Task: estimate the HSE06 result for an O vacancy in amorphous Ga-Zn oxide (Ga:Zn = 1:2) (remark: a learned potential made the glass; not checked against measurements; the RPA puts such levels lower in energy).
Answer: transition energy E(+2/0), standard deviation over sites 0.29 eV

Task: estimate the HSE06 result for a F$_{O}$-Ti$_{Hf}$ pair in m-hafnium oxide (charge 0, spin 1/2, on the O site with 3 Hf at a mean 2.08 Å, about C1 symmetry, nucleus: Hf with 7 O at 2.06 to 2.26 Å, 3.33 Å from the atom with the most spin) (remark: hardly checked against measurements for such a metal; the isotropic part lacks core polarization).
Answer: ¹⁷⁷Hf isotropic hyperfine parameter a$_{iso}$ 8.60 MHz and ¹⁷⁷Hf dipolar HFC A$_{dip}$ (A∥ = A$_{iso}$ + 2A_dip) 0.25 MHz

Q: What does r²SCAN ΔSCF on r²SCAN+rVV10 geometries give for an O atom (bonded to H and C; donating 2 H bonds to O) of intact adsorbed acetylacetone (enol) on bare (111) face of Cu$_2$O (surface coverage 0.81 nm⁻²) (remark: not checked against measurements; another termination may be more stable; the surface is metastable, as it has a lower form; includes a rearrangement of the slab; less sure, as electrons probably drifted into a level that the hole pulls down)?
A: The core-electron binding-energy shift of O 1s relative to O bonded to H and C in Hacac vapour is 0.01 eV and the final-state (screening) part of the O 1s shift (relative to O bonded to H and C in gaseous Hacac) is -1.57 eV.

Task: estimate the rev-vdW-DF2 result for the band of the antisymmetric C-H stretch of CH3 bonded to Hf (2 modes per cell) at the reacting site after the step O-H* + Hf(MeCp)2Me(OMe) → O-Hf(MeCp)Me(OMe)* + MeCpH on α-cristobalite SiO$_2$(101) surface with 4.9 single silanol groups per nm² (in-plane cell area of 1.6 nm²) (remark: the product may have lower forms).
Answer: average bond length for the stretching mode 1.105 Å

Task: estimate the harmonic transition-state theory on optB88-vdW//rev-vdW-DF2 result for cleavage of SiH$_3$Cl* into SiH$_3$* and Cl* on CoSi(100) with Co/Si termination and 1.9 preadsorbed Cp per nm² (in-plane cell area 1.56 nm²) (remark: the same calculation in rev-vdW-DF2 missed its lab check on clean surfaces' barriers; it may split as it lands; the barrier may be too high, as the path starts above the reactants' lowest state).
Answer: log10(k$_f$/s⁻¹) at 200 °C 7.0, log10(k$_f$/s⁻¹) at 300 °C 8.0 and log10(k$_f$/s⁻¹) at 400 °C 8.7

Task: estimate the HSE06 result for an O vacancy near the interface of amorphous La2O3 on amorphous HfO2 (3.2 Å into the amorphous HfO2 from interface 2, at a site bonded to 3 Hf) (remark: one site in one model; shallow levels aren't counted; a lower structure may be missing).
Answer: lowest-formation-energy charge state with the Fermi level at the valence band edge of amorphous La$_2$O$_3$ 2 e and most stable charge state when E$_F$ lies at the CBM of a-La$_2$O$_3$ -2 e

Task: estimate the r²SCAN+rVV10 result for an O vacancy near the a-Al$_2$O$_3$/SnO(001) interface (Al$_2$O$_3$ (amorphous), 0.8 Å in from interface 2, site with aluminum coordination 2, μ$_e$ at the SnO valence band top, energy referred to O$_2$ molecules) (remark: one site in one model; not checked against measurements).
Answer: E$_f$ (q = +1) 6.48 eV and E$_f$ (q = 0) 5.99 eV

Q: What does HSE06 give for interstitial H near the interface of Al2O3 on Si(001) (1.0 Å into the amorphous Al2O3 from interface 2, the lower (001) face of Si against Al2O3, bonded to 1 O at charge +1, bonded to 1 Si at charge -1, Fermi level at the VBM of Si, against H2 molecules) (remark: one site in one model; its depth differs with its charge; not checked against measurements)?
A: The E$_f$ (q = -1) is 1.24 eV.

Task: estimate the r2SCAN result for interstitial Cu in amorphous HfAl$_2$O$_5$ (q = +1 e, averaged over the simulation cells) (remark: a learned potential made the glass).
Answer: Cu Bader charge, initial configuration of migration 0.67 e, initial-state total magnetic moment for migration 0.0 μB, distance between Cu and the closest neighboring atom in the initial configuration for migration 1.91 Å and initial-state strain energy of the glass matrix for migration 0.43 eV

Q: What does RPBE on r²SCAN geometries give for Cd solute in Mo$_2$C (dimolybdenum carbide) in Pbcn (Δμ$_i$ ≤ 0 and vacancy E$_f$ ≥ 0 as the only bounds on the rich limits, no limits from other compounds) (remark: not checked against measurements)?
A: The equilibrium E$_a$ for interstitial diffusion from the ground-state site, Mo-rich is 5.32 eV and the equilibrium E$_a$ for interstitial diffusion from the ground-state site, C-rich is 5.59 eV.

Task: estimate the r²SCAN+rVV10 result for a free-standing (100) slab of polar orthorhombic (Pca21) ZrO$_2$ with 6 cation layers (polar along c, 1×2 lateral cell, bare faces, Ta–N co-doping (1 Ta for Zr, 1 N for O) per 51 Å², at the outermost cation layer) (remark: not checked against measurements).
Answer: mean bond-vector displacement upon doping in cation plane 1 from the face nearest the dopants 0.12 Å, mean bond-vector displacement upon doping in cation plane 2 from the face nearest the dopants 0.08 Å, mean bond-vector displacement upon doping in cation plane 3 from the face nearest the dopants 0.03 Å, mean bond-vector displacement upon doping in cation plane 4 from the face nearest the dopants 0.02 Å, mean bond-vector displacement upon doping in cation plane 5 from the face nearest the dopants 0.01 Å and mean bond-vector displacement upon doping in cation plane 6 from the face nearest the dopants 0.01 Å

Q: What does HSE06 on r²SCAN geometries give for an O atom (bonded to 4 In; 3.37 Å from the defect) (the higher in coupling of 2 such) at an O vacancy (charge +2; the missing O was bonded to 2 In and 1 Zn; nearest metals In at 2.4 Å, Zn at 2.5 Å, In at 2.6 Å, In at 3.3 Å and In at 3.6 Å) in amorphous In-Ga-Zn oxide (In:Ga:Zn = 10:1:1) (remark: such values missed their lab check; a learned potential made the glass; the structure isn't a minimum in HSE06; includes a lasting rearrangement of the glass)?
A: The ¹⁷O quadrupolar coupling constant C_Q is 2.05 MHz.

Task: estimate the r²SCAN-D4//ωB97X-D3(BJ) result for the reactant-side complex (gas-phase ligand exchange, WBr5 + Al(CH3)3 → W(CH3)Br4 + Al(CH3)2Br) (doublet state) (remark: not checked against measurements; strong spin-orbit coupling is left out).
Answer: enthalpy change from the free reactants at 298 K -33.7 kJ mol⁻¹

Task: estimate the HSE06 result for the Ba$_{Mg}$ defect in ZnMgO$_2$ in Pmc2$_1$ (alloy with an ordered atomic arrangement).
Answer: nearest-neighbour Ba–O distance, charge state +1 2.37 Å, magnitude of the Ba displacement from its lattice site for defect charge +1 0.17 Å, nearest-neighbour Ba–O distance, charge state 0 2.40 Å and magnitude of the Ba displacement from its lattice site for defect charge 0 0.13 Å

Q: What does r²SCAN+rVV10 on rescaled r²SCAN geometries give for P at a vacancy trap on the Si sublattice of CoSi$_2$ (cobalt disilicide) in Fm$\bar{3}$m (P coordinated by 4 Co and 6 Si, vacancy formation energy included, P from PH$_3$ releasing H$_2$, removed Si referenced to elemental Si) (remark: not checked against measurements)?
A: The solution energy without ZPE correction is -0.15 eV and the heat of solution with the ZPE correction calculated in r2SCAN is -0.33 eV.

Task: estimate the harmonic transition-state theory on RPBE//rev-vdW-DF2 result for H$_2$O* → OH* + H* on Ru(0001) at a precoverage of 1.3 COD per nm² (1.59 nm² cell, cod: 1,5-cyclooctadiene) (remark: any barrier to entering the layer is left out).
Answer: base-10 logarithm of the reaction probability per incident gas molecule at 300 °C, if not blocked by the layer -7.3

Q: What does r2SCAN give for a Ga atom (bonded to 4 O at 1.79 to 1.89 Å) in amorphous ternary oxide containing gallium and zinc in a mole ratio of 2 to 1 (pristine, quenched model 7) (remark: such values missed their lab check; a learned potential made the glass)?
A: The C_Q(⁷¹Ga) is -14.1 MHz and the asymmetry η$_Q$ of the quadrupole coupling tensor is 0.67.

Q: What does rev-vdW-DF2//r²SCAN+rVV10 give for the etch reaction HfF4(s) + 2 Htfac(g) → HfF2(tfac)2(g) + 2 HF(g) (tfac = trifluoroacetylacetonate) of HfF$_4$ (bulk) in C2/c (remark: only r2SCAN+rVV10 has a lab check's verdict)?
A: The ΔE$_{overall}$ per atom removed is 1.67 eV.

Task: estimate the r2SCAN result for Mn migration by the vacancy mechanism in NbN in P-6m2 (on N's site, paired with a vacancy of N).
Answer: Bader charge of Mn in the lowest-energy configuration -0.87 e, Mn magnetic moment in the lowest-energy configuration 0 μB, ground-state relaxation volume 9.1 Å³, shortest Mn–N interatomic distance in the most stable configuration 2.11 Å and shortest Mn–Nb interatomic distance in the most stable configuration 2.20 Å

Task: estimate the PBEsol result for wurtzite Zn0.67Mg0.33O with Be on 4.17% of the cation sites (stress-free, one quasi-random Zn30Mg16Be2O48 cell) (remark: the same calculation in r2SCAN+rVV10 missed its lab check).
Answer: ε$_∞$,⊥ 4.02 and ε$_∞$,∥ 4.10

Q: What does r²SCAN on r²SCAN+rVV10 geometries give for a surface O atom (bonded to Ti, and to Ti of the adsorbate; accepting an H bond from O; level with the adsorbate-free surface's top heavy atom; one of 2 alike) beside the adsorbed product of the step O-H* + O-Ti(C5Me5)(OMe)2* → (O)2Ti(C5Me5)(OMe)* + MeOH (earlier: Ti(C5Me5)(OMe)3 binds at O-H and loses OMe as MeOH) on hydroxylated anatase TiO$_2$(001) slab with 4.7 terminally bound OH per nm² of surface (surface coverage 0.78 nm⁻²) (remark: the real surface's full reconstruction is left out; the product may have lower forms)?
A: The ground-state QTAIM charge of O is -1.15 e and the Bader charge of O with the core hole (hole charge included) is -0.73 e.

Q: What does HSE06 on r²SCAN geometries give for a Ga atom (bonded to 4 O at 1.81 to 1.95 Å) in amorphous In-Ga-Zn oxide (In:Ga:Zn = 3:1:1) (defect-free, quenched sample 6) (remark: such values missed their lab check; a learned potential made the glass)?
A: The C_Q(⁷¹Ga) is 24.1 MHz.

Task: estimate the HSE06-D3(BJ)//r²SCAN+rVV10 with a CCSD(T) cluster correction result for the etch step (*Ge)2(*GeH)Ge• + HCl(g) → (*Ge)2(*GeH)GeCl + H(g) (the dangling bond taking Cl from HCl) on (100) germanium with a 2×1 dimer reconstruction and every dimer atom singly H-terminated (simulation cell of 1.28 nm²) (remark: this method missed its lab check on barriers; semilocal DFT tends to lower or remove radicals' barriers).
Answer: activation energy from the adsorbed state 1.28 eV, TS energy relative to isolated reactants 1.08 eV, ΔE‡_rev (adsorbed products → TS) 0.23 eV and effective barrier (largest energy rise from an earlier to a later state along the pathway, including desorption) 1.28 eV

Q: What does a mean-field microkinetic model on r²SCAN+rVV10//rev-vdW-DF2 (worse than guessing on published processes) give for thermal ALD of RuAl on Al-terminated RuAl(100) from Ru(Me-amd)2(CO)2, then Al(C2H5)3 (doses: 10 Pa for 2 s then 100 Pa for 10 s, with 5 s purges, Me-amd: N,N'-dimethylacetamidinate) (remark: this model missed its lab check; depends on steps whose barriers are unknown; growth from the precursor alone may be false; the precursor already loosens a ligand as it lands; the model has no sink for the precursor's carbon, so any that stays limits growth; the cycles deposit an excess of the co-reactant's metal, with solid Al2O3 favoured; the co-reactant alone keeps depositing its own metal)?
A: The net number of Al atoms deposited per unit area per cycle at 300 °C is 4.5 atoms/nm².